HSE06-D3(BJ)//r2SCAN+rVV10 predicts that the etch step *Al + *NH2 + HF(g) → *Al-F + NH3(g) (HF turning NH2 into NH3; once the site has reacted with 1 HF) on AlN(10-10) with each surface Al terminated by one F and each surface N by one H (lateral cell size: 0.93 nm²) (remark: not checked against measurements) has an adsorption energy ΔE_ads of the unreacted species (more negative = more strongly bound) of -0.51 eV, an energy of the separated products relative to the separated reactants of -0.80 eV, an energy of the adsorbed products relative to the separated reactants of -1.93 eV and a desorption energy of the gas-phase product of 1.13 eV.
r2SCAN gives an O atom (bonded to 1 In and 2 Ga; 3.55 Å from the defect) at interstitial H (charge +1; as a hydroxyl; nearest metals Ga at 2.2 Å, Ga at 2.4 Å, Zn at 2.5 Å, In at 3.0 Å and In at 3.0 Å) in amorphous In-Ga-Zn-O (In:Ga:Zn = 3:2:1) (remark: not checked against measurements; a learned potential made the glass; without the cell's charged background, about 0.2 eV higher per unit of positive charge; with the core hole its sign may differ) a ΔEB(O 1s, initial state) with respect to the pristine-film O average of 0.56 eV and an O 1s BE shift (initial state only, same atom, defective minus pristine) of 0.58 eV.
r2SCAN gives a near-interface Ga dangling bond with three N back-bonds at SiO2 on both polar faces of GaN (0.7 Å into the GaN from interface 1, the Ga face, (0001), of GaN against SiO2, total charge 0, reaction: among the atoms of Ga-H + H′2, a step that breaks Ga-O, Ga-H and H-H and forms Ga-H and H-H) (remark: one path at one site in one model; a more direct path may be much lower; not checked against measurements) an ETS − [E(neutral passivated site) + E(H2, gas)] of 0.83 eV.
r2SCAN with semicore states predicts that an In atom (bonded to 5 O at 2.00 to 2.47 Å) in indium zinc oxide (amorphous, 5 In per 1 Zn) (defect-free quenched configuration #5) (remark: such values missed their lab check, which had only other elements; a learned potential made the glass) has a ¹¹⁵In quadrupolar coupling constant C_Q of 261 MHz.
HSE06 predicts that a substitutional Pt impurity at the Hf site in HfZrO4 (HZO) (space group Pc) (polar orthorhombic phase, Hf and Zr in alternate (001) planes, charge -1, spin 1/2, about C1 symmetry, nucleus: O with 2 Zr at 2.06 to 2.16 Å and 1 Hf at 2.10 Å, 2.63 Å from the atom with the most spin) has a ¹⁷O Fermi contact term of -25.6 MHz, an anisotropic ¹⁷O hyperfine coupling constant b (A∥ = a + 2b) of -6.78 MHz, a ¹⁷O quadrupolar coupling constant CQ of -1.56 MHz, an asymmetry parameter η of 0.83, a Voronoi spin population of the atom of 0.046 electrons and an integrated s spin density inside the atomic PAW sphere of 0.003 electrons.
ωB97M-V/SMD//B3LYP-D4 predicts that the aqueous cleavage of the B-O bond of B(OH)F-OSi(OH)3 (a cluster model of borosilicate glass) by H2PO4⁻ (3 further explicit waters, etchant at 1 mol/L, associative path) (remark: this method missed its lab check) has an overall free-energy barrier ΔG‡ (25 °C, largest climb from the reactants or any earlier minimum) of 40.6 kJ mol⁻¹, a log10 of the per-bond transition state theory rate in s⁻¹ at 25 °C in 1 M etchant of 5.7 and a log_10 of the per-bond second-order Eyring rate constant (M⁻¹ s⁻¹) at 25 °C in the dilute limit of 9.9.
PBEsol ΔSCF on r2SCAN+rVV10 geometries gives a surface Ru atom (bonded to 9 Ru, and to P of the adsorbate; 0.1 Å above the adsorbate-free surface's top heavy atom) beside intact adsorbed PCl3 on adsorbate-free Ru(0001) (adsorbed at an areal density of 0.99/nm²) (remark: its lab check passed, but had no case like this; at best metastable, as a reacted form is lower) a binding energy of the Ru 3d5/2 photoemission line (zero at the Fermi level, calibrated using one measured line) of 279.79 eV and a Ru 3d5/2 relative binding energy (substrate line set to zero) of -0.20 eV.
rev-vdW-DF2 on r2SCAN+rVV10 geometries predicts that the reaction Si-O + CH3OH → Si-OCH3 + H-O of one molecule with one Si-O bond in amorphous-phase HfSiO4 (min. found across such bonds) (remark: the same calculation in r2SCAN+rVV10 missed its lab check on reaction energies; a learned potential made the glass; the search is unsure in glasses with a metal) has a reaction energy relative to the gas-phase molecule and the pristine glass (negative = exothermic) of -0.76 eV.
HSE06 on r2SCAN geometries gives an O atom (bonded to 3 Ga; 3.03 Å from the defect) at an O vacancy with one H 2.5 Å away (charge -1; as H on metal; the missing O was bonded to 2 Ga and 1 Zn; the metals nearest to the vacant site are Ga at 1.4 Å, Zn at 1.6 Å, Ga at 2.9 Å, Ga at 3.4 Å and Zn at 3.4 Å) in amorphous In-Ga-Zn oxide (In:Ga:Zn = 2:3:1) (remark: such values missed their lab check; a learned potential made the glass; metals trap two of the electrons, and in HSE06 such forms are almost never as stable as charge +1) a nuclear quadrupole coupling constant C_Q of ¹⁷O of 4.45 MHz.
rev-vdW-DF2 with HSE06 band edges predicts that a substitutional Co impurity at the Dy site in cubic dysprosium oxide (8a site, 6-fold coordinated by O, average neighbour distance 2.28 Å, with elemental reservoirs) (remark: the guest's 4f shell is frozen; not checked against measurements) has a defect formation energy with EF halfway between the VBM and CBM of 8.18 eV and a q minimizing the formation energy E_f(q) at EF = Eg/2 above the VBM of -1 e.
r2SCAN molecular dynamics gives the recoil ejection of SiO from the surface of initially bare β-Si3N4(10-10), then modified (2 N replaced by 3 O: 3.0 per nm²) (kick along the outward normal to the group SiO as a whole with ligands that it shared with its neighbours, which has 2 Si-N, 1 Si-O and 1 O-Si bonds to the surface and whose Si lies 0.88 Å below the highest atom, 1.32 nm² cell at 0 K) (remark: not checked against measurements) an estimated asymptotic outward kinetic energy of SiO2 for an initial recoil energy of 13.9 eV of 0.23 eV, an estimated asymptotic outward kinetic energy of SiO2 for an initial recoil energy of 15.09 eV of 1.36 eV and an estimated asymptotic outward kinetic energy of SiO2 for an initial recoil energy of 19.75 eV of 5.39 eV.
harmonic transition-state theory on optB88-vdW//rev-vdW-DF2 gives the reaction Zr(CH3O)(MeCp)(CH3)* → Zr(MeCp)(CH3)* + CH3O* on Si-terminated ZrSi2(021) (axes c < a < b) (remark: the same calculation in rev-vdW-DF2 missed its lab check on barriers) a decadic logarithm of the forward rate coefficient in s⁻¹ at 200 °C of 4.9, a decadic logarithm of the forward rate coefficient in s⁻¹ at 300 °C of 6.4, a decadic logarithm of the forward rate coefficient in s⁻¹ at 400 °C of 7.4 and a log10 of the backward rate constant in site⁻¹ s⁻¹ at 300 °C and unit coverages of 4.5.
RPBE//r2SCAN+rVV10 predicts that the reaction Ti(OiPr)4 → Ti(OiPr)3* + OiPr* (dissociative adsorption) on clean monoclinic HfO2(-111) (1.31 nm² simulation cell) (remark: not checked against measurements) has an E_ads of the unreacted molecule (negative = bound) of -0.23 eV, an E(product) − E(separated reactants) of -0.05 eV and a ΔE_rxn from the separated reactants to the product, at the most favourable site found of -0.02 eV.
r2SCAN predicts that a Ga atom (with a share of the trapped electrons; neighbours O at 1.87, 1.88 and 1.88 Å; nearest metal Ga at 2.40 Å; 2.48 Å from the defect) at an O vacancy holding one H (charge -1; as H on metal; the missing O was bonded to 1 In and 2 Ga; nearest metals Ga at 1.7 Å, Ga at 2.1 Å, Ga at 2.5 Å, In at 3.2 Å and In at 3.4 Å) in amorphous In-Ga-Zn-O (In:Ga:Zn = 1:2:1) (remark: such values missed their lab check; a learned potential made the glass; metals trap two of the electrons, and in HSE06 such forms are almost never as stable as charge +1; includes a lasting rearrangement of the glass) has a C_Q (e²qQ/h) of ⁷¹Ga of -14.7 MHz and an electric field gradient asymmetry parameter of 0.68.
binary-encounter-Bethe (BEB) theory on G0W0 levels//ωB97X-D3(BJ) predicts that gaseous VPhCl3 (name: trichloro(phenyl)vanadium) (remark: not checked against measurements) has a total ionisation cross section σ_ion for 10 eV electrons of 0.115 Å², a total ionisation cross section σ_ion for 12 eV electrons of 0.960 Å², a total ionisation cross section σ_ion for 15 eV electrons of 4.32 Å², a total ionisation cross section σ_ion for 20 eV electrons of 10.6 Å², a total ionisation cross section σ_ion for 30 eV electrons of 19.2 Å² and a total ionisation cross section σ_ion for 50 eV electrons of 26.1 Å².
r2SCAN+rVV10 predicts that polar orthorhombic (Pca21) ZrO2 with Sn on 6.25% of the cation sites ((001) film at 0% biaxial strain, one quasi-random Zr30Sn2O64 cell) (remark: not checked against measurements) has a mean static k value at fixed strain of 25.0, a through-thickness static dielectric constant at fixed strain of 27.7, an average ion-clamped dielectric constant ε∞ of 5.03, a static dielectric tensor component ε11 at fixed strain, with 1 along the long axis a of 20.8, a b-axis static k value at fixed strain of 26.4 and a clamped static relative permittivity along the polar axis c of 27.7.
transition-state theory on r2SCAN+rVV10 gives the etch step (*O)2SiF2 + CF3(g) → (*O)SiF2(CF3) + *O• (CF3• breaking the Si-O back bond, from the Si side) on amorphous SiO2 with 4.1 × 10¹⁴ F atoms/cm² (initial bond lengths of one Si at the site: Si–F 1.56, 1.58 Å and Si–O 1.60, 1.61 Å, 1.61 Å bond cleaved, 1.45 nm² cell) (remark: this method missed its lab check on barriers; a lower path may exist; one patch of a glass that a learned potential made; one site of one small amorphous model; semilocal DFT tends to lower or remove radicals' barriers; the surface is metastable, as it has a lower form) a log10(k/s⁻¹) for barrier crossing from the adsorbed state at 25 °C of -35.8, a log10(k/s⁻¹) for barrier crossing from the adsorbed state at 250 °C of -15.3 and a log10(k/s⁻¹) for barrier crossing from the adsorbed state at 600 °C of -4.4.
r2SCAN predicts that a self-supporting film (orientation (101), thickness 0.75 nm) of CuAl2 (copper dialuminide) (space group I4/mcm) (12 atomic layers, Al termination top and bottom, bulk-truncated d12(Al–Cu) = 0.34 Å, ordered N adatoms (4.3 nm⁻²) on the top face only, 300 K, I ∥ [1-1-1]) (remark: not checked against measurements; partly reconstructed from the ideal cut) has a ballistic conductance per unit width for a Fermi level shift of -0.2 eV of 5.14 G₀/nm, a ballistic conductance per unit width for a Fermi level shift of -0.1 eV of 4.58 G₀/nm, a ballistic conductance per unit width for a Fermi level shift of +0.1 eV of 4.26 G₀/nm and a ballistic conductance per unit width for a Fermi level shift of +0.2 eV of 4.41 G₀/nm.
r2SCAN-D4//ωB97X-D3(BJ) predicts that the gas-phase silylation MoH2(EtCp)2 + SiH4 → MoH2(EtCp)(SiH3) + EtCpH (EtCpH: 1-ethylcyclopentadiene) (remark: not checked against measurements; the saddle lies below the separated products; part of the path wasn't followed, so the barrier may be higher) has an enthalpy barrier at 298 K with respect to the free reactants on the triplet potential energy surface of 193.0 kJ mol⁻¹.
r2SCAN on r2SCAN+rVV10 geometries gives an Al atom (bonded to 3 C, and to F of the surface) of intact adsorbed AlMe3 on Si(100)-(2×1):F with F–Si–Si–F dimers (adsorbed at an areal density of 0.85/nm²) (remark: at best metastable, as a reacted form is lower) a Bader effective charge of aluminum in the ground state of 2.30 e, a Bader charge on Al in the core-hole state, including the charge of the hole of 2.37 e and an adsorbate's uptake of Bader electrons in response to core ionisation (overstates the charge transfer) of 0.14.
DD-RSH-CAM gives a substitutional Rh impurity at the Mo site in 3R-molybdenum disulfide (space group R3m) (remark: a charge may not be stable) a q_min (lowest stable charge state) of -2 e.
PBEsol on HSE06 geometries gives C on N's site next to C on N's site in Si2N2O (space group Cmc21) (charge 0, spin 1, about C1 symmetry, nucleus: Si with 1 O at 1.62 Å, 1 N at 1.72 Å and 2 C at 1.81 to 1.82 Å, 1.82 Å from the atom with the most spin) (remark: the isotropic part lacks core polarization) a ²⁹Si isotropic hyperfine coupling constant of 25.0 MHz and an A_dip(²⁹Si) (A∥ = A_iso + 2A_dip) of -0.97 MHz.
rev-vdW-DF2 predicts that the reaction Ni(EtCp)2* → Ni(cyclo[C(CHCH3)CHCHCHCH])(EtCp)* + H* on Ni/Si-terminated NiSi(111) precovered with 7.8 Ni per nm² (periodic surface cell of 1.54 square nanometres) has a breaking C-H bond distance at the TS of 1.96 Å, a ν‡ (magnitude of the imaginary frequency, fixed slab) of 391 cm⁻¹, a net charge on the adsorbate at the saddle point (Bader partitioning) of -0.17 e and a ΔZPE‡ (forward) of -0.15 eV.
r2SCAN predicts that an O atom (bonded to 3 Ga; 2.82 Å from the defect) at interstitial H (charge -1; as a hydroxyl; nearest metals Ga at 2.5 Å, Ga at 2.5 Å, Ga at 2.7 Å, Ga at 3.2 Å and Ga at 3.2 Å) in Ga2O3 with an amorphous structure (remark: not checked against measurements; a learned potential made the glass; metals trap two of the electrons; without the cell's charged background, about 0.2 eV higher per unit of positive charge; with the core hole its sign may differ) has a ΔEB(O 1s, initial state) with respect to the pristine-film O average of 0.20 eV and an O 1s BE shift (initial state only, same atom, defective minus pristine) of -0.22 eV.